When a neutral aluminum interstitial in monoclinic Al6PAs5 (No. 6) (24-atom cell) is calculated with r²SCAN, the largest host-atom relaxation distance is 0.208 Å.